First-principles data

MS2 predicts that a sheet of ordered MoS1.5Se0.5 (biaxial in-plane strain ε = +1%) (remark: doubtful) has an ionization potential (IP) of 5.7 eV.
DFT-LDA predicts that a sheet of ordered AlSe0.5S0.5 has an ionization potential (IP) of 6.2 eV.
DFT (PBEsol) predicts that a sheet of GeSe (ε = +3% along the shortest lattice translation, zero transverse strain) has an ionization potential (IP) of 4.6 eV.
DFT-LDA gives a sheet of MgPb2O3 (lattice parameters set to MgSn2O3 values) an ionization potential (IP) of 4.9 eV.
DFT-LDA predicts that a sheet of InSe (biaxial in-plane strain ε = +4.8%) has an ionization potential (IP) of 6.0 eV.
HSE06 hybrid DFT gives a sheet of W3S4Se2 (remark: doubtful) an ionization potential (IP) of 6.1 eV.
r2SCAN meta-GGA gives a sheet of MoSeTe (remark: doubtful) an ionization potential (IP) of 5.0 eV.
DFT (PBEsol) gives a sheet of BiScSeTe2 (remark: doubtful: the k-points may have missed a band edge, or a crossing of bands) an ionization potential (IP) of 5.4 eV.
RPBE gives a sheet of ordered Hf0.5Zr0.5SSe an ionization potential (IP) of 5.7 eV.
DFT (PBEsol) predicts that a sheet of WMoS4 (+3% uniaxial strain in its plane, at right angles to a shortest lattice vector, other dimensions held) has an ionization potential (IP) of 5.8 eV.
WC predicts that a sheet of SnGeS2Se2 (+1% uniaxial strain along a shortest lattice vector) has an ionization potential (IP) of 5.9 eV.
r2SCAN meta-GGA predicts that a sheet of TiS2 has an ionization potential (IP) of 6.1 eV.
HSE03 predicts that a sheet of WTeSe (biaxial in-plane strain ε = +2.25%) has an ionization potential (IP) of 5.1 eV.
DFT-LDA predicts that a sheet of Sc2Pb2S5 has an ionization potential (IP) of 6.3 eV.
DFT (PBE) predicts that a sheet of WMoTe4 has an ionization potential (IP) of 4.7 eV.
rVV10 gives a sheet of ordered W0.5Mo0.5O3 (remark: doubtful) an ionization potential (IP) of 8.3 eV.
PBE+D3(BJ) gives a sheet of PbO (+2% uniaxial strain along a shortest lattice vector) an ionization potential (IP) of 4.8 eV.
DFT-LDA gives a sheet of As (uniaxial strain of +1% in the sheet plane, transverse to the shortest primitive vector) an ionization potential (IP) of 4.1 eV.
DFT-LDA predicts that a sheet of ordered GeS0.25Se0.25Te0.5 (biaxial in-plane strain ε = +2%) has an ionization potential (IP) of 4.6 eV.
DFT (PBEsol) gives a sheet of SrPbPCl (remark: doubtful) an ionization potential (IP) of 5.9 eV.
DFT (PBE) predicts that a sheet of GaSbSe2Te (biaxial in-plane strain ε = +4.5%) (remark: doubtful) has an ionization potential (IP) of 5.7 eV.
r2SCAN meta-GGA predicts that a sheet of Sc6SSe4Te4 has an ionization potential (IP) of 5.8 eV.
DFT (PBE) predicts that a sheet of MoO2Br2 has an ionization potential (IP) of 7.0 eV.
HSE06@PBE predicts that a sheet of SnSe (biaxial in-plane strain ε = +2.4%) has an ionization potential (IP) of 4.9 eV.